DFT results

| crystal | symmetry | case | theory | remark | result |
|---|---|---|---|---|---|
| pristine Rh(111) | - | F atom (in F4W; bonded to W; one of 4 alike) of the adsorbed product of the step WF5* → WF4* + F* (earlier: WF6 dissociates at its bond to F), adsorbed at a surface density of 1.01 × 10¹⁴ per cm² | r2SCAN+rVV10 | the product may have lower forms | bond length d(F-W) 1.85 Å; height above the topmost non-hydrogen atom of the adsorbate-free surface 3.1 Å |
| pristine (110) face of RuAl | - | ordered monolayer of the carboxylic acid C8H8O2 (R-COOH → RCOO* + ½ H2, R = benzyl) | optB88-vdW on rev-vdW-DF2 geometries | not checked against measurements; r2SCAN+rVV10's magnetism here may be an artefact; a small difference, which magnifies errors; at one density or more, a ring has leant over, and binds through its carbons | differential reaction energy per molecule from 3.19 to 3.99 molecules/nm² (negative = favorable) -2.2 eV |
| AlCu3 | Pmmn, orthorhombic | added Al atom, on the Cu sublattice, displacing the host Cu, axes chosen with a < b | r2SCAN + defect scattering theory | not checked against measurements; may not be converged with the cell's size; a host atom left its site as it relaxed; may depend on the cell's size; another form has nearly the same energy | average residual resistivity per at.% over crystal directions, dilute limit 8.69 μΩ cm per at.%; residual resistivity increase per at.% of defects along [100], dilute limit 6.45 μΩ cm per at.%; dilute-limit defect resistivity per at.% for current along b 11.2 μΩ cm per at.%; specific residual resistivity along the c axis (dilute limit) 8.42 μΩ cm per at.% |
| monoclinic HfO2 | P21/c | La on Hf's site next to S on O's site, charge 0, spin 1/2, on the O site with 3 Hf at a mean 2.08 Å, about C1 symmetry | r2SCAN on HSE06 geometries | this charge is never the stable one | net unpaired spin on all hafnium atoms combined 0.00 electrons; net unpaired spin on all lanthanum atoms combined 0.03 electrons; net unpaired spin on all oxygen atoms combined 0.44 electrons; net unpaired spin on all sulfur atoms combined 0.53 electrons |
| beta-Si3N4 | P63/m | Mg on Si's site next to Ti on Si's site, in its lowest form at each charge | DFT-HSE06 | the supercell may bias an open shell's anisotropy; its two charges lie on unlike sites or axes; not checked against measurements | CTL (0/-1) referenced to the valence band edge, cell volume changed hydrostatically by -1.5% 1.180 eV; CTL (0/-1) referenced to the valence band edge, cell volume changed hydrostatically by +1.5% 1.013 eV; (0/-1) charge transition level above the VBM at -2% biaxial strain in the (001) plane 0.854 eV; (0/-1) charge transition level above the VBM at +2% biaxial strain in the (001) plane 1.381 eV; Fermi level above EV at which the stable charge state changes between 0 and -1, for the lowest-energy defect orientation at -1% strain under uniaxial stress along [100] 1.091 eV; Fermi level above EV at which the stable charge state changes between 0 and -1, for the lowest-energy defect orientation at +1% strain under uniaxial stress along [100] 1.204 eV |
| amorphous phase of In-Ga-Zn-O with 3:1:1 cation stoichiometry | - | O atom (bonded to 4 In; 3.19 Å from the defect) at interstitial H (charge -1; as H on metal; nearest metals In at 1.9 Å, In at 1.9 Å, Ga at 3.2 Å, Ga at 3.3 Å and Ga at 3.3 Å) | DFT-r2SCAN | not checked against measurements; a learned potential made the glass; usually not the lowest form at this charge; without the cell's charged background, about 0.2 eV higher per unit of positive charge; with the core hole its sign may differ | initial-state O 1s core-level binding energy shift relative to the O average in the defect-free film 0.35 eV; initial-state contribution to the O 1s binding energy shift, referenced to the same atom with no defect present -0.06 eV |
| monoclinic Ga2O3 | - | Zn_Ga-Hf_Ga, charge +1, spin 1/2, on the Ga site with 4 O at a mean 1.84 Å and the Ga site with 6 O at a mean 2.00 Å, about C1 symmetry, nucleus: Hf with 6 O at 1.97 to 2.18 Å, part of the defect, 4.7 Å from the atom with the most spin | DD-PBE0 on HSE06 geometries | - | site spin magnetisation (Voronoi-cell integration) 0.000 electrons |
| aq. H2O2 oxidation of GeH2(OH)-SGeH3 (Ge-S bond, GeS2 cluster model) | - | reactants plus 3 explicit H2O, etchant conc. 1 M, multistep oxidative route | ωB97M-V/SMD//B3LYP-D4 | this method missed its lab check; probably too high, as this functional overestimates saddles with a long O-O bond | Gibbs energy of the first transition state relative to the separated reactants, S-O forms and O-O breaks, 25 °C 156.7 kJ mol⁻¹ |
| hydrogen diffusion along the Σ=5 (001) twist boundary of face-centred cubic Ir | - | - | DFT-PBEsol | the same calculation in r2SCAN missed its lab check | energy change on segregation from the lowest-energy site in bulk Ir (negative if energetically favourable) -0.63 eV |
| one Al adatom on strained Ru(0001) (εxx = εyy = +1.5%) | - | - | r2SCAN+rVV10 | not checked against measurements | Ed (hopping, easiest direction) 0.225 eV |
| chlorine-passivated germanium (001) surface with 2×1 periodicity | - | reaction SiH4(g) + Cl* → SiH3* + HCl(g) (exchange with a surface group; the two bonds swap partners) at a surface Sn atom next to Ge, 2.56 nm² surface cell | r2SCAN+rVV10 | - | Si–Sn distance for the bond formed in the reaction, in the product 2.59 Å |
| In-Zn-O in the amorphous phase (In:Zn at. ratio 1:5) | - | O vacancy holding one H (charge -1; with two electrons trapped on metals) | DFT-r2SCAN | not checked against measurements; a learned potential made the glass; without the cell's charged background, about 0.2 eV higher per unit of positive charge; with the core hole its sign may differ; most sites may ionize in a larger cell; some sites include a lasting rearrangement of the glass; most sites are probably less stable than at charge +1 | mean of 19 per-site averages of the initial-state O 1s XPS binding energy shift for oxygen within 4 Å of the defect, with respect to the same atoms in its absence -0.06 eV; O 1s core-level shift ΔEB in the initial-state approximation, averaged over all O within 4 Å of the defect and referenced to those atoms without the defect (lowest value among 19 sites) -0.18 eV; maximum over 19 defect sites of the mean initial-state O 1s core-level binding-energy shift of O atoms within 4 Å of the defect, relative to the same atoms without the defect 0.07 eV |
| bare 4H-SiC(11-20) | - | Cl atom (bonded to Si of the surface) of reacted HCl (split into Cl (on Si) and H (on C)), coverage 0.93 per nm² | PBEsol ΔSCF on r2SCAN+rVV10 geometries | not checked against measurements; other products may be lower | EB(Cl 2p3/2) − EB(Cl 2p3/2, Cl bonded to H in HCl gas) -3.28 eV |
| alpha-Al2O3 | R-3c, rhombohedral | Ru_i center, charge +3, spin 1/2, about C1 symmetry, nucleus: Ru with 6 O at 1.93 to 2.07 Å and 1 Al at 2.26 Å, part of the defect and with the most spin | DD-PBE0 on HSE06 geometries | transition-metal guests' couplings missed their lab check; the orbital term is left out, and may be large | isotropic HFCC of ¹⁰¹Ru 88.0 MHz; ¹⁰¹Ru anisotropic hyperfine constant b (A∥ = a + 2b) 32.9 MHz |
| GaP | - | P_Ga center, charge +1, spin 1/2, about C3v symmetry, nucleus: P with 3 Ga at 2.34 to 2.35 Å and 1 P at 2.57 Å, with the most spin | DD-PBE0 on HSE06 geometries | - | site spin magnetisation (Voronoi-cell integration) 0.364 electrons |
| BiSbTe3 | P2/m, monoclinic | Fe_Bi center, alloy with an ordered atomic arrangement | r2SCAN+rVV10 | - | Bader charge of the Fe atom in charge state 0 0.87 e; Bader charge of the Fe atom in charge state -1 0.78 e |